{"formula": "(101) surface of α-cristobalite SiO2 with 4.9 Q³ silanols/nm²", "case": "loss peak (mostly the antisymmetric Si-O stretch of O bonded to two Si) in the infrared difference spectrum (after less before, reacting groups only, field normal to the surface, 20 cm-1 line width) of the step O-SiMe3* + AlMe2(OiPr) → O-AlMe(OiPr)* + SiMe4 (earlier: SiMe3(NMe2) binds at O-H and loses NMe2 as HNMe2), 1.6 nm² cell", "xc": "r2SCAN+rVV10", "remark": "not checked against measurements; the product may have lower forms", "IIR lost per cell (one line of equal height) [km/mol]": 340}